Simulation summary

Sc2GeTe4 in C2/m by r2SCAN+rVV10 => isochoric specific heat at 298 K 0.251 J/(g K)
SrZr4(AsO4)6 in No. 148 by r2SCAN => isochoric specific heat at 298 K 0.494 J/(g K)